Calculated properties

r2SCAN meta-GGA run on YSc₃Pd₄ [No. 123] finished: electronic DOS at the Fermi energy = 0.59 per eV per atom